- barium copper palladium fluoride (BaCuPdF6) in C2, #5: r2SCAN meta-GGA modulus of elasticity in shear 12.9 GPa, tensile modulus 36.0 GPa, Poisson ratio (ν) 0.40, mass density 4.72 g/cm³, bulk modulus of elasticity 57.4 GPa, universal anisotropy index (5G_V/GR + KV/KR − 6) 5.4
- BaPt3Ga2 intermetallic in P6/mmm, #191: r2SCAN meta-GGA (remark: metallic, and in good metals electrons carry most of the heat) electronic thermal conductivity at 300 K from the Wiedemann–Franz law (PBEsol) 57 W m-1 K-1, Pugh's ratio B/G 2.29, speed of sound (longitudinal) 4.06 km/s, transverse acoustic velocity 2.13 km/s, average sound speed v_avg 2.39 km/s, Debye temperature 266 K, theoretical minimum κL 0.65 W m-1 K-1
- titanium selenide (Ti2Se3) in C2/m, #12: r2SCAN meta-GGA resistivity × MFP, worst axis 51.5 ×10⁻¹⁶ Ω m²
- potassium gold iodide (KAuI2) in R-3m, #166: r2SCAN+rVV10 energy above the convex hull 158 meV per atom, cohesive energy 2.63 eV per atom, mass density 3.95 g/cm³, E_form (SOC) -0.689 eV per atom
- bismuth tantalum selenide (Bi2Ta3Se6) in P63/mcm, #193: r2SCAN+rVV10 nearest-neighbour Ta–Se distance 2.58 Å, nearest-neighbour Bi–Se distance 2.92 Å
- Pt8As in I4/mmm: r2SCAN meta-GGA imaginary part of the interband dielectric function at 0.5 eV 94, imaginary part of the interband dielectric function at 0.75 eV 81, imaginary part of the interband dielectric function at 1 eV 74, imaginary part of the interband dielectric function at 1.25 eV 58, imaginary part of the interband dielectric function at 1.5 eV 53, imaginary part of the interband dielectric function at 2 eV 35
- AtCs3O in P63/mmc, #194: r2SCAN+SOC spin splitting of the valence band 0.00 meV, valence-band linear Rashba/Dresselhaus spin-splitting coefficient 0.00 eV Å, conduction-electron spin splitting 0.00 meV, CB spin-splitting coefficient α 0.00 eV Å
- thallium lead indium bromide (Tl3PbIn3Br8) in R-3m, #166: r2SCAN+rVV10 nearest-neighbour Pb–Br distance 3.05 Å, nearest-neighbour In–Br distance 3.27 Å, nearest-neighbour Tl–Br distance 3.29 Å
- nickel tin fluoride (NiSn3F9) in Cc, #9: r2SCAN+U main component Vzz of the EFG tensor at Ni 0.59 ×10²¹ V/m², quadrupole asymmetry parameter for nickel 0.51, magnitude of the Ni quadrupole coupling constant 2.33 MHz, highest Ni NQR frequency 1.21 MHz
- Ca6MgZn intermetallic in I4/mmm, #139: r2SCAN meta-GGA imaginary part of the interband dielectric function at 3 eV 3.7, imaginary part of the interband dielectric function at 5 eV 2.6
- MgSiP2 in Pna21: r2SCAN meta-GGA Pugh's ratio B/G 2.11, speed of sound (longitudinal) 7.52 km/s, transverse acoustic velocity 4.05 km/s, average sound speed v_avg 4.53 km/s, Debye temperature 489 K, theoretical minimum κL 1.1 W m-1 K-1
- LiSr4Tl3 intermetallic in R-3m, #166: r2SCAN meta-GGA Li magnetic moment -0.15 μB
- C9H13N4NdO9 in P-1: r2SCAN+rVV10 shifted to the HSE06 gap (remark: 4f levels left out) direct optical absorption onset E_onset at 1 μm⁻¹ 4.10 eV, computed energy difference ΔE (absorption onset minus band gap) 0.11 eV, direct optical absorption onset E_onset at 10 μm⁻¹ 4.33 eV, direct-transition absorption coefficient α(589 nm) 0.00 per μm, theoretical maximum power conversion efficiency of a 0.5 μm thick solar cell from direct absorption 0.0 %
- monoclinic Cu2SiS3 in Cc: r2SCAN meta-GGA ∂Eg/∂p 64.8 meV/GPa, computed band-gap deformation potential dE_g/d ln V -5.74 eV, computed direct-gap volume deformation potential aV -5.74 eV, bulk modulus of elasticity 88.6 GPa
- Hf6CrSb2 in P-62m: r2SCAN meta-GGA density of electronic states at εF 0.53 per eV per atom
- Al2CaF4H2MnNa2O10P2 in P-1, #2: r2SCAN+U energy offset ΔE to the next same-spin valence band 0.44 eV